We ran transition-state theory on r2SCAN+rVV10 on HfCl4 adsorbed on a full inhibitor layer of trimethoxy(phenyl)silane (bound by SiPh(OMe)3 → SiC9H13O3* + ½ H2; 1.3 per nm²) on pristine W(110) (1.48 nm² supercell) (remark: not checked against measurements; the inhibitors move aside, over an unknown barrier; with estimated vibrations) and found that its Arrhenius E_des for intact molecular desorption at 250 °C is 1.58 eV, its log10 A (s⁻¹), molecular desorption, 250 °C is 18.3, its 150 °C rate constant for desorption as the intact molecule, as log10(k/s⁻¹) is -0.6, its 250 °C rate constant for desorption as the intact molecule, as log10(k/s⁻¹) is 3.1 and its 350 °C rate constant for desorption as the intact molecule, as log10(k/s⁻¹) is 5.5. We ran transition-state theory on optB88-vdW//r2SCAN+rVV10 on MoCl5 adsorbed on a full inhibitor layer of hexafluoroacetylacetone (enol) (bound by Hhfac + NH2* → C5HO2F6* + NH3; 1.7 per nm²) on amorphous Si3N4 with 4.3 NH2 and 4.3 NH per 100 Å² of surface (1.16 nm² supercell) (remark: not checked against measurements; one patch of a glass that a learned potential made; the slab has a lower form; with estimated vibrations) and found that its Arrhenius E_des for intact molecular desorption at 400 °C is 0.65 eV, its 250 °C rate constant for desorption as the intact molecule, as log10(k/s⁻¹) is 10.2, its 400 °C rate constant for desorption as the intact molecule, as log10(k/s⁻¹) is 11.7 and its 550 °C rate constant for desorption as the intact molecule, as log10(k/s⁻¹) is 12.5. We ran transition-state theory on HSE06-D3(BJ)//r2SCAN+rVV10 on 1,2,4-triazole adsorbed on amorphous SiO2 with 4.1 OH/nm² (1.45 nm² supercell) (remark: not checked against measurements; one patch of a glass that a learned potential made; the slab has a lower form) and found that its Arrhenius E_des for intact molecular desorption at 250 °C is 1.14 eV, its 150 °C rate constant for desorption as the intact molecule, as log10(k/s⁻¹) is 3.8, its 250 °C rate constant for desorption as the intact molecule, as log10(k/s⁻¹) is 6.4, its 350 °C rate constant for desorption as the intact molecule, as log10(k/s⁻¹) is 8.1 and its 450 °C rate constant for desorption as the intact molecule, as log10(k/s⁻¹) is 9.4. When tetrakis(tert-butoxo)hafnium adsorbed on a full inhibitor layer of pyridine (bound by pyridine → pyridine*; 2.5 per nm²) on bare Ru(0001) (1.57 nm² cell) is calculated with transition-state theory on optB88-vdW//r2SCAN+rVV10 (remark: not checked against measurements; with estimated vibrations), the Arrhenius E_des for intact molecular desorption at 250 °C is 1.29 eV, the 150 °C rate constant for desorption as the intact molecule, as log10(k/s⁻¹) is 5.5, the 250 °C rate constant for desorption as the intact molecule, as log10(k/s⁻¹) is 8.4 and the 350 °C rate constant for desorption as the intact molecule, as log10(k/s⁻¹) is 10.4. When trimethylgallium adsorbed on amorphous HfO2 with 6.7 OH/nm² (1.19 nm² supercell) is calculated with transition-state theory on ωB97M-V//r2SCAN+rVV10 (remark: not checked against measurements; one patch of a glass that a learned potential made), the Arrhenius E_des for intact molecular desorption at 250 °C is 1.03 eV, the 150 °C rate constant for desorption as the intact molecule, as log10(k/s⁻¹) is 5.8, the 250 °C rate constant for desorption as the intact molecule, as log10(k/s⁻¹) is 8.2, the 350 °C rate constant for desorption as the intact molecule, as log10(k/s⁻¹) is 9.7 and the 450 °C rate constant for desorption as the intact molecule, as log10(k/s⁻¹) is 10.9. We ran transition-state theory on r2SCAN+rVV10 on WCl5 adsorbed on a full inhibitor layer of bis(dimethylamino)dimethylsilane (bound by SiMe2(NMe2)2 + H* → SiC4H12N* + C2H7N; 1.8 per nm²) on amorphous Al2O3 with 7.2 OH per nm² (1.11 nm² cell) (remark: not checked against measurements; it binds more strongly between the inhibitors; one patch of a glass that a learned potential made; rates may be too high at low temperature; the slab has a lower form; with estimated vibrations) and found that its Arrhenius E_des for intact molecular desorption at 400 °C is 0.79 eV, its log10 A (s⁻¹), molecular desorption, 400 °C is 18.1, its 250 °C rate constant for desorption as the intact molecule, as log10(k/s⁻¹) is 10.5 and its 400 °C rate constant for desorption as the intact molecule, as log10(k/s⁻¹) is 12.2. We ran transition-state theory on rev-vdW-DF2//r2SCAN+rVV10 on MoOF4 adsorbed on a full inhibitor layer of acetylacetone (enol) (bound by Hacac → C5H7O2* + ½ H2; 3.3 per nm²), less one molecule per cell, on bare Mo(110) (1.54 nm² cell) (remark: not checked against measurements; its electronic state is in doubt; with estimated vibrations) and found that its Arrhenius E_des for intact molecular desorption at 400 °C is 2.49 eV, its 250 °C rate constant for desorption as the intact molecule, as log10(k/s⁻¹) is -6.9, its 400 °C rate constant for desorption as the intact molecule, as log10(k/s⁻¹) is -1.5 and its 550 °C rate constant for desorption as the intact molecule, as log10(k/s⁻¹) is 1.9. We ran transition-state theory on HSE06-D3(BJ)//r2SCAN+rVV10 on isopropoxodimethylaluminium adsorbed on Cu2O(100) with 5.6 bridging OH per nm² (a model of copper's native oxide) (1.43 nm² cell) (remark: not checked against measurements; includes a rearrangement of the surface) and found that its Arrhenius E_des for intact molecular desorption at 250 °C is 1.77 eV, its 150 °C rate constant for desorption as the intact molecule, as log10(k/s⁻¹) is -1.1, its 250 °C rate constant for desorption as the intact molecule, as log10(k/s⁻¹) is 3.0, its 350 °C rate constant for desorption as the intact molecule, as log10(k/s⁻¹) is 5.7 and its 450 °C rate constant for desorption as the intact molecule, as log10(k/s⁻¹) is 7.6.